Within G0W0 from r²SCAN (with r²SCAN's spin-orbit coupling added), TaSbO4 in Pbcn is found to have a calculated smallest direct gap from G0W0 with spin-orbit coupling of 3.72 eV and a calculated Eg,dir − Eg (G0W0+SOC) of 0.13 eV.
Rb2HgTe2 in Ibam was studied in G0W0 from r²SCAN (with r²SCAN's spin-orbit coupling added), where its calculated smallest direct gap from G0W0 with spin-orbit coupling equals 2.45 eV and its calculated Eg,dir − Eg (G0W0+SOC) equals 0.12 eV.
Within G0W0 from r²SCAN (with r²SCAN's spin-orbit coupling added), Zn3Ta2O8 in C2/c is found to have a calculated smallest direct gap from G0W0 with spin-orbit coupling of 5.90 eV and a calculated Eg,dir − Eg (G0W0+SOC) of 0.03 eV.
BiOS in I4/mmm was studied in G0W0 from r²SCAN (with r²SCAN's spin-orbit coupling added), where its calculated smallest direct gap from G0W0 with spin-orbit coupling equals 1.59 eV and its calculated Eg,dir − Eg (G0W0+SOC) equals 0.57 eV.
SrWN3 in C2/c was studied in G0W0 from r²SCAN (with r²SCAN's spin-orbit coupling added), where its calculated smallest direct gap from G0W0 with spin-orbit coupling equals 2.56 eV and its calculated Eg,dir − Eg (G0W0+SOC) equals 0.16 eV.
Ge2P2S6 in Pc was studied in G0W0 from r²SCAN (with r²SCAN's spin-orbit coupling added), where its calculated smallest direct gap from G0W0 with spin-orbit coupling equals 3.35 eV and its calculated Eg,dir − Eg (G0W0+SOC) equals 0.07 eV.
Within G0W0 from r²SCAN (with r²SCAN's spin-orbit coupling added), Zn3BeTe4 in I-42m is found to have a calculated smallest direct gap from G0W0 with spin-orbit coupling of 2.83 eV and a calculated Eg,dir − Eg (G0W0+SOC) of 0.00 eV.
tetragonal germanium(IV) sulfide in I-42d was studied in G0W0 from r²SCAN (with r²SCAN's spin-orbit coupling added), where its calculated smallest direct gap from G0W0 with spin-orbit coupling equals 4.24 eV and its calculated Eg,dir − Eg (G0W0+SOC) equals 0.19 eV.
ordered Cd0.4Zn0.6S in C2 was studied in G0W0 from r²SCAN (with r²SCAN's spin-orbit coupling added), where its calculated smallest direct gap from G0W0 with spin-orbit coupling equals 3.00 eV and its calculated Eg,dir − Eg (G0W0+SOC) equals 0.00 eV.
Cd3BeTe4 in P-43m was studied in G0W0 from r²SCAN (with r²SCAN's spin-orbit coupling added), where its calculated smallest direct gap from G0W0 with spin-orbit coupling equals 2.13 eV and its calculated Eg,dir − Eg (G0W0+SOC) equals 0.00 eV.
Within G0W0 from r²SCAN (with r²SCAN's spin-orbit coupling added), Ga2SiTe in I-42d is found to have a calculated smallest direct gap from G0W0 with spin-orbit coupling of 1.57 eV and a calculated Eg,dir − Eg (G0W0+SOC) of 0.12 eV.
Within G0W0 from r²SCAN (with r²SCAN's spin-orbit coupling added), ordered Mg0.5Hg0.5Te in I-42d is found to have a calculated smallest direct gap from G0W0 with spin-orbit coupling of 1.68 eV and a calculated Eg,dir − Eg (G0W0+SOC) of 0.00 eV.